Calculated properties

Formula & Symmetry & Method & Result \\
\hline
Fr2TeS2 & Cmc2_1 & r2SCAN+rVV10 & shortest Te–S bond length 2.42 Å; shortest Fr–S bond length 3.55 Å \\
Tl2Cr2GeSe6 & C2/m & r2SCAN+rVV10 & shortest Cr–Se bond length 2.53 Å; shortest Ge–Se bond length 2.55 Å; shortest Tl–Se bond length 3.24 Å \\
K3Ag2FeCl9 & C2/m & r2SCAN+U+rVV10 & shortest Fe–Cl bond length 2.35 Å; shortest Ag–Cl bond length 2.52 Å; shortest K–Cl bond length 3.11 Å \\
MnRu3 & Pmmn & r2SCAN & shortest Mn–Ru bond length 2.63 Å; nearest-neighbour Ru–Ru distance 2.63 Å \\
Er2Fe2Si2C & C2/m & r2SCAN & shortest Fe–C bond length 1.79 Å; shortest Fe–Si bond length 2.28 Å; shortest Er–C bond length 2.54 Å \\
Mg2Ag5In2 & Amm2 & r2SCAN & shortest Mg–Ag bond length 2.72 Å; shortest Ag–In bond length 2.74 Å \\
K3CdPu2O9 & P-3m1 & r2SCAN & shortest Pu–O bond length 1.96 Å; shortest Cd–O bond length 2.27 Å; shortest K–O bond length 2.96 Å \\
Ca6Zn2N & P2_1/c & r2SCAN & shortest Ca–N bond length 2.40 Å; shortest Ca–Zn bond length 3.08 Å \\